First-principles data

According to HSE06 with spin-orbit coupling where it matters, at 300 K, orthorhombic AlSiCN [Pmc2_1] (carriers: holes) has a density-of-states mass of the holes in HSE06 of 1.22 mₑ. At the HSE06 with spin-orbit coupling where it matters, at 300 K level, LuAuO2 [R-3m] shows a density-of-states mass of the holes in HSE06 of 3.50 mₑ. According to HSE06 with spin-orbit coupling where it matters, at 300 K, tetragonal ordered AlAs0.75P0.25 [I-42m] has a density-of-states mass of the holes in HSE06 of 0.97 mₑ. According to HSE06 with spin-orbit coupling where it matters, at 300 K, monoclinic arsenic triselenide [P2_1/c] (carriers: holes) has a density-of-states mass of the holes in HSE06 of 1.49 mₑ. At the HSE06 with spin-orbit coupling where it matters, at 300 K level, orthorhombic lead iodide [Cccm] (carriers: holes) shows a density-of-states mass of the holes in HSE06 of 0.73 mₑ. According to HSE06 with spin-orbit coupling where it matters, at 300 K, tetragonal CdZn2BeTe4 [I-42m] has a density-of-states mass of the holes in HSE06 of 0.62 mₑ. At the HSE06 with spin-orbit coupling where it matters, at 300 K level, tetragonal CuGa3P2Se2 [P-4m2] shows a density-of-states mass of the holes in HSE06 of 0.68 mₑ. According to HSE06 with spin-orbit coupling where it matters, at 300 K, orthorhombic ZnBe3Se4 [Pmm2] has a density-of-states mass of the holes in HSE06 of 0.61 mₑ.